Calculated properties

With DFT-PBEsol, we obtain for In2SiSTe2 (I4mm) (remark: doubtful) an electronic density of states near the Fermi level (within about 0.2 eV) of 0.478 states/eV per atom. Calculations on tetragonal carbon dioxide (P4$_2$/mnm) (at 1 GPa) with PBEsol+D3(BJ)-ATM yield a calculated energy band gap of 6.6 eV. Calculations on Ga2BNAs2 (P3m1) with PET-OMat-S (machine-learned potential) yield an elastic tensor component C$_{44}$ of 50.61 GPa, a Poisson's ratio ν$_H$ in the Hill approximation of 0.257, a longitudinal wave speed c$_L$ in a polycrystal of 5.567 km/s, a S-wave velocity of the polycrystalline material of 3.183 km/s and a θ$_D$ from the mean sound velocity of 415.8 K. With DFT-PBEsol, we obtain for tetragonal InCoMn (I4mm) a total magnetic moment per atom of 1.6 μB/atom. Calculations on monoclinic CuAg$_6$ (C2/m) (+1.8% shear strain between [100] and [010]) with DFT-PBEsol yield a strain energy E$_s$ of 0.841 meV atom⁻¹ and a shearing stress (τ) of 0.968 GPa. With MACE-MPA-0 (machine-learned potential), we obtain for Zr2CrWTa4C8 (P-1) (-3% biaxial strain in the (001) plane) a volume per atom of 11 Å^3/atom. With SevenNet-0 (machine-learned potential), we obtain for Pd2SSe (P-4m2) an incompressibility of 85 GPa. With PBEsol+D3, we obtain for orthorhombic carbon diselenide (Pbcn) (remark: doubtful: it includes the strain energy of another functional's geometry) a relative energy vs. the P42/mnm polymorph of -19.14 meV atom⁻¹. Calculations on rhombohedral SnMnInTlI$_6$ (R3) with WC yield a total magnetic moment per atom of 0.5 μB/atom. Calculations on In7P4As3 (R3m) (R3m order with 29% unlike pairs) with DFT-HSE06 yield a ΔE$_f$ of -0.3 eV per atom. Calculations on trigonal Cd$_3$BeMg$_2$Te$_6$ (P3m1) (-0.5% biaxial strain in the (0001) plane) with mBJ yield a calculated minimum direct band gap of 2.037 eV. With DFT-PBEsol, we obtain for trigonal Mn$_2$BeSe$_2$Te (P3m1) (remark: not the ground state) a volume per atom of 24 Å^3/atom. Calculations on Ti2Zr2O (P4/mmm) (+1.6% biaxial strain in the (110) plane, other dimensions held) with DFT-r2SCAN yield a 589 nm reflectivity of 59.14 %, an index of refraction at 589 nm of 3.138, an optical constant k at λ = 589 nm of 3.687, an index of refraction at 193 nm of 1.043 and an optical constant k at λ = 193 nm of 1.804. With DFT-PBEsol, we obtain for a nanosheet of MoWTe$_4$ a work function φ of 4.5 eV. With WC, we obtain for tetragonal LaZn$_2$Si$_2$ (P4/mmm) (on the lattice of Mg2LaSi2) an electronic density of states near the Fermi level (within about 0.2 eV) of 0.346 states/eV per atom. Calculations on monoclinic CuNa$_2$F$_4$ (P2$_1$/c) (+2.4% biaxial strain in the (010) plane) with DFT-HSE06 yield a max. atomic spin moment m$_s$ of 0.810 Bohr magnetons.